Compound; Space group; Theory; Remark; ΔE relative to P63mc [meV/atom]
rocksalt SiC; Fm-3m; PET-OMAD-S (machine-learned potential); -; 657.3
3R-CaGe₂; -; DFT-LDA; doubtful: it includes the strain energy of another functional's geometry; 2.65